{"compound": "AlAsO4", "space_group": "P2/c", "method": "r2SCAN", "bulk elastic modulus [GPa]": 247, "experimental value": "AlAsO4 (trigonal, P3121): bulk modulus = 36 GPa"}
{"compound": "MnCo3", "space_group": "Fm-3m", "method": "r2SCAN", "bulk elastic modulus [GPa]": 186}
{"compound": "Cs8H3S", "space_group": "R-3m", "method": "r2SCAN", "density ρ [g cm⁻³]": 2.63, "decomposition energy (negative if stable) [meV per atom]": 36, "energy of cohesion [eV/atom]": 1.69, "N(EF) [per eV per atom]": 0.26}
{"compound": "Zn2CoTa2O8", "space_group": "C2/c", "method": "r2SCAN+U", "calculated energy band gap [eV]": 3.34}
{"compound": "PaCo4In", "space_group": "F-43m", "method": "r2SCAN", "cell volume per atom [A^3/atom]": 14.7}
{"compound": "LiTiTa2N4", "space_group": "P-3m1", "method": "r2SCAN", "cell volume per atom [A^3/atom]": 10.1}
{"compound": "Ca3Al2P4", "space_group": "C2/c", "method": "r2SCAN", "bulk elastic modulus [GPa]": 62}
{"compound": "In2SeS2", "space_group": "Cc", "method": "r2SCAN+rVV10", "bulk elastic modulus [GPa]": 27}
{"compound": "SrV11As8O35", "space_group": "P4", "method": "r2SCAN+U", "formation energy [eV/atom]": -2.09}
{"compound": "H2Si4C4O", "space_group": "R-3m", "method": "r2SCAN", "cell volume per atom [A^3/atom]": 10.1}
{"compound": "La8Ta6WSiO32(01-1) surface", "space_group": "P1", "method": "r2SCAN", "surface formation energy [J/m^2]": 0.89}
{"compound": "MnNb3O6", "space_group": "P6322", "method": "r2SCAN", "formation energy [eV/atom]": -2.50}